La₃Ni₃Al (No. 63) was studied in DFT-r2SCAN, where its small-sphere absorption in water over the 400–700 nm range equals 16 μm²/μm³ and its small-sphere absorption in water over the 700–1350 nm range equals 4.7 μm²/μm³.
Within DFT-r2SCAN, Ti₂WFe (No. 123) is found to have a small-sphere absorption in water over the 400–700 nm range of 13 μm²/μm³ and a small-sphere absorption in water over the 700–1350 nm range of 4.5 μm²/μm³.
YAu₂Zn₂Ga (No. 164) was studied in DFT-r2SCAN, where its small-sphere absorption in water over the 400–700 nm range equals 16 μm²/μm³ and its small-sphere absorption in water over the 700–1350 nm range equals 3.5 μm²/μm³.
MgNi₄Sn₅ (No. 12) was studied in DFT-r2SCAN, where its small-sphere absorption in water over the 400–700 nm range equals 18 μm²/μm³ and its small-sphere absorption in water over the 700–1350 nm range equals 4.3 μm²/μm³.
Within DFT-r2SCAN, Y2Pt3ZnGa4 (P-4m2) is found to have a small-sphere absorption in water over the 400–700 nm range of 25 μm²/μm³ and a small-sphere absorption in water over the 700–1350 nm range of 5.0 μm²/μm³.
Y₃In₄ (No. 148) was studied in DFT-r2SCAN, where its small-sphere absorption in water over the 400–700 nm range equals 17 μm²/μm³ and its small-sphere absorption in water over the 700–1350 nm range equals 5.3 μm²/μm³.
Within DFT-r2SCAN, Co₂Ni (No. 141) is found to have a small-sphere absorption in water over the 400–700 nm range of 13 μm²/μm³ and a small-sphere absorption in water over the 700–1350 nm range of 3.6 μm²/μm³.
Within DFT-r2SCAN, WFe₂Pt (No. 123) is found to have a small-sphere absorption in water over the 400–700 nm range of 10 μm²/μm³ and a small-sphere absorption in water over the 700–1350 nm range of 3.2 μm²/μm³.
CaRuIr₂Ga₄ (No. 166) was studied in DFT-r2SCAN, where its small-sphere absorption in water over the 400–700 nm range equals 15 μm²/μm³ and its small-sphere absorption in water over the 700–1350 nm range equals 4.7 μm²/μm³.
Within r²SCAN+rVV10, BaPtBi2 (Cmmm) is found to have a small-sphere absorption in water over the 400–700 nm range of 17 μm²/μm³ and a small-sphere absorption in water over the 700–1350 nm range of 6.0 μm²/μm³.
Within r²SCAN+rVV10, La5AuSe4 (Immm) is found to have a small-sphere absorption in water over the 400–700 nm range of 27 μm²/μm³ and a small-sphere absorption in water over the 700–1350 nm range of 13 μm²/μm³.
ErRhIn (No. 189) was studied in DFT-r2SCAN, where its small-sphere absorption in water over the 400–700 nm range equals 17 μm²/μm³ and its small-sphere absorption in water over the 700–1350 nm range equals 6.1 μm²/μm³.
Ba3Au3Ga2 (Cmcm) was studied in DFT-r2SCAN, where its small-sphere absorption in water over the 400–700 nm range equals 25 μm²/μm³ and its small-sphere absorption in water over the 700–1350 nm range equals 7.1 μm²/μm³.
Cu₈Zn₂Si (No. 12) was studied in DFT-r2SCAN, where its small-sphere absorption in water over the 400–700 nm range equals 25 μm²/μm³ and its small-sphere absorption in water over the 700–1350 nm range equals 1.3 μm²/μm³.
Y3Mg3PdCu2 (P-62m) was studied in DFT-r2SCAN, where its small-sphere absorption in water over the 400–700 nm range equals 27 μm²/μm³ and its small-sphere absorption in water over the 700–1350 nm range equals 6.2 μm²/μm³.
Within r²SCAN+rVV10, RuSb₂Te (No. 71) is found to have a small-sphere absorption in water over the 400–700 nm range of 6.7 μm²/μm³ and a small-sphere absorption in water over the 700–1350 nm range of 1.9 μm²/μm³.
Zr₂TaPt (No. 123) was studied in DFT-r2SCAN, where its small-sphere absorption in water over the 400–700 nm range equals 16 μm²/μm³ and its small-sphere absorption in water over the 700–1350 nm range equals 4.1 μm²/μm³.
TaW2Mo (F-43m) was studied in DFT-r2SCAN, where its small-sphere absorption in water over the 400–700 nm range equals 11 μm²/μm³ and its small-sphere absorption in water over the 700–1350 nm range equals 4.1 μm²/μm³.
Within DFT-r2SCAN, GaZr3N2 (P63/mmc) is found to have a small-sphere absorption in water over the 400–700 nm range of 18 μm²/μm³ and a small-sphere absorption in water over the 700–1350 nm range of 4.0 μm²/μm³.
Within DFT-r2SCAN, NiPt (No. 187) is found to have a small-sphere absorption in water over the 400–700 nm range of 14 μm²/μm³ and a small-sphere absorption in water over the 700–1350 nm range of 3.1 μm²/μm³.
Within DFT-r2SCAN, LaAg₃Ti₄O₁₂ (No. 204) is found to have a small-sphere absorption in water over the 400–700 nm range of 9.0 μm²/μm³ and a small-sphere absorption in water over the 700–1350 nm range of 1.4 μm²/μm³.
Within DFT-r2SCAN, ZnSiP (No. 12) is found to have a small-sphere absorption in water over the 400–700 nm range of 2.8 μm²/μm³ and a small-sphere absorption in water over the 700–1350 nm range of 0.42 μm²/μm³.
Within DFT-r2SCAN, Y₂Ru₂Zn (No. 71) is found to have a small-sphere absorption in water over the 400–700 nm range of 14 μm²/μm³ and a small-sphere absorption in water over the 700–1350 nm range of 5.1 μm²/μm³.
Ca3Pt2Ag (Cmmm) was studied in DFT-r2SCAN, where its small-sphere absorption in water over the 400–700 nm range equals 31 μm²/μm³ and its small-sphere absorption in water over the 700–1350 nm range equals 4.3 μm²/μm³.